rutile SnO2 [P42/mnm], -0.8% uniaxial strain along [110] / BEEF-vdW / lowest optical phonon at the zone centre (negative if imaginary) 106.9 cm⁻¹
CoBi2O6 [P-31m], uniaxial strain ε = +1.6% along [0001] / PBEsol+SOC / density of states within about 0.2 eV of the Fermi level 0.373 states/eV per atom / largest spin moment on one atom 2.616 μB / largest orbital moment on one atom, in size 0.165 μB
Ta2Li [P21/m], at 20 GPa / hybrid DFT (HSE06) / volume 14.9 Å³ per atom
Sc4AsSe3 [Cmmm] / hybrid DFT (HSE06) (remark: without LO-TO splitting) / highest zone-center phonon frequency 273 cm⁻¹
Sr2Ag2SeTeF2 [P4mm] / DFT-LDA / mean electron effective mass 0.19 electron masses
RuGa2 [Fddd] / hybrid DFT (HSE06) / computed smallest direct gap 1.535 eV
IrAuSn4 [P4/mmm] / DFT (r2SCAN) / lattice constant a 4.595 Å / lattice constant c 6.583 Å / density 10.32 g/cm³ / mean distance to the nearest neighbour 2.796 Å / mean distance from Au to its 8 nearest neighbours 2.873 Å
GaAl2AsSb2 [P3m1] / DFT (PBEsol) / elastic constant C44 24.87 GPa / Poisson's ratio (Hill average) 0.274 / Vickers hardness (empirical estimate) 4.572 GPa / longitudinal speed of sound in a polycrystal 4.622 km/s / transverse speed of sound in a polycrystal 2.579 km/s / elastic Debye temperature 285.4 K
PbGe4C [P3m1] / hybrid DFT (HSE06) / lowest optical phonon at the zone centre (negative if imaginary) 30.41 cm⁻¹
TaMn4Ru [F-43m], +2% (111) biaxial strain / hybrid DFT (HSE06) / density of states within about 0.2 eV of the Fermi level 0.502 states/eV per atom / energy relative to the unstrained cell 14.61 meV/atom / mean in-plane stress, positive in tension 9.504 GPa
TaRu2Pt [C2/m] / AM05 / density of states within about 0.4 eV of the Fermi level 0.753 states/eV per atom
TiHfNiAu [P4mm] / SevenNet-l3i5 (machine-learned potential) / lowest optical phonon at the zone centre (negative if imaginary) 73.09 cm⁻¹
K2InF5 [P4/mmm] / hybrid DFT (HSE06) / mean electron effective mass 0.62 electron masses
Ge5SnS5Te [P3m1], -3.6% (0001) biaxial strain / rVV10 (remark: without LO-TO splitting) / highest zone-center phonon frequency 308 cm⁻¹
PtSSe [P3m1], at 6 GPa / DFT-LDA / volume 16.6 Å³ per atom
Cs2RbInF4 [P2/m] / HSE12s (remark: without LO-TO splitting) / highest zone-center phonon frequency 227 cm⁻¹
VCrPt4 [Pmmm], +3% uniaxial strain along [010] / DFT (PBEsol) / density of states within about 0.2 eV of the Fermi level 0.760 states/eV per atom / spin polarisation near the Fermi level 11.03 % / largest spin moment on one atom 0.848 μB / energy relative to the unstrained cell 9.423 meV/atom / uniaxial stress, positive in tension 7.318 GPa
SrCa2In2As4 [C2/m] / DFT (PBEsol) (remark: without LO-TO splitting) / highest zone-center phonon frequency 222 cm⁻¹
ZrMoZn6 [P4/mmm] / DFT (r2SCAN) / density 7.791 g/cm³ / mean distance to the nearest neighbour 2.735 Å / lattice constant a 3.958 Å / lattice constant c 7.883 Å / mean distance from the Zn site to its 12 nearest neighbours 2.796 Å
CoAlSi [F-43m] / MACE-MPA-0 (machine-learned potential) / bulk modulus 135 GPa
NaPdPS4 [I4/mcm] / DFT (r2SCAN) / formation energy -0.70 eV per atom
dititanium nitride [P-3m1] / MACE-MPA-0 (machine-learned potential) (remark: without LO-TO splitting) / highest zone-center phonon frequency 496 cm⁻¹
Sr2SeI2 [P-3m1] / r²SCAN+D3(BJ) (remark: without LO-TO splitting) / highest zone-center phonon frequency 167 cm⁻¹
ZrPt5Sb [P4/mmm] / PET-MAD-S 1.6 (machine-learned potential) / lowest optical phonon at the zone centre (negative if imaginary) 75.76 cm⁻¹
Sb3O4Br [P4/mmm] / GW (G0W0 from r²SCAN) / computed smallest direct gap 2.166 eV / median energy of the optical transitions 6.264 eV
CoTiNi2N [P4/mmm] / MACE-MPA-0 (machine-learned potential) / elastic constant C44 63.10 GPa / highest zone-centre vibration of the computed cell 491.9 cm⁻¹ / Poisson's ratio (Hill average) 0.334 / longitudinal speed of sound in a polycrystal 6.040 km/s / transverse speed of sound in a polycrystal 3.014 km/s / elastic Debye temperature 454.1 K
ZrSnSSe3 [P3m1], at 1 GPa / RS-DDH / computed smallest direct gap 1.641 eV
rhombohedral BaBiO3 [R-3], +3.38% shear strain between [1-100] and [0001] / DFT (PBEsol) (remark: doubtful: the gap is so narrow that the bands may be crossed or inverted) / computed smallest direct gap 0.953 eV
HfIrAu2 [P4/mmm] / DFT (r2SCAN) / density 18.67 g/cm³ / mean distance to the nearest neighbour 2.863 Å / lattice constant a 4.048 Å / lattice constant c 4.150 Å / mean distance from the Au site to its 12 nearest neighbours 2.887 Å
zinc silicon diarsenide [R3m], at 4.5 GPa / hybrid DFT (HSE06) / volume 20.8 Å³ per atom
MgCd2ZnSSe3 [Pm] / hybrid DFT (HSE06) / formation energy -0.94 eV per atom
NbAgNi4 [F-43m] / optPBE-vdW / volume 12.9 Å³ per atom